First-principles data

amorphous Ge20Sb7S50Te23 / r²SCAN+rVV10 (remark: a learned potential made the glass; this method failed its lab check; its conductivities tend to be low) / thermal conductivity (Allen-Feldman, 600 K): 0.158 W/(m K)
amorphous 51.5Al2O3·48.5BaO / r²SCAN+rVV10 (remark: a learned potential made the glass; this method failed its lab check; its conductivities tend to be low) / diffuson thermal conductivity (Allen-Feldman) at 300 K: 0.711 W/(m K) / thermal diffusivity at 300 K: 0.365 mm²/s
amorphous Si30N22H48 (density 2.353 g/cm³) / r²SCAN+rVV10 (remark: a learned potential made the glass; the glass is under strong stress; this method failed its lab check; its conductivities tend to be low) / diffuson thermal conductivity (Allen-Feldman) at 300 K: 0.884 W/(m K) / thermal diffusivity at 300 K: 0.420 mm²/s
amorphous Na22.22Si22.22O55.56, Fe incorporated on the Si site, mean over sites / DFT-HSE06 (remark: this method missed its lab check; a learned potential made the glass; HSE06 spreads holes too much in silica; only 3 of 6 sites gave a value; often inside a band) / vertical defect level above E_v, charge state 0 to +1: -0.68 eV / E_c − E_vert(0→+1): 5.82 eV
amorphous 33.3Bi2O3·48PbO·18.7ZrO2 / r²SCAN+rVV10 (remark: a learned potential made the glass; the cells have voids; this method failed its lab check; its conductivities tend to be low) / diffuson thermal conductivity (Allen-Feldman) at 300 K: 0.405 W/(m K) / thermal diffusivity at 300 K: 0.222 mm²/s
amorphous Si0.7Sr0.3O1.279N0.281 / r²SCAN+rVV10 (remark: a learned potential made the glass) / harmonic phonon specific heat at 500 K: 0.739 kJ/(kg K) / harmonic phonon specific heat at 600 K: 0.781 kJ/(kg K)
amorphous C83H17 (density 1.867 g/cm³) / r²SCAN+rVV10 (remark: a learned potential made the glass) / harmonic phonon specific heat at 500 K: 1.40 kJ/(kg K) / harmonic phonon specific heat at 600 K: 1.60 kJ/(kg K)
amorphous Ge12Se88 / r²SCAN+rVV10 (remark: a learned potential made the glass) / ρ: 4.19 g/cc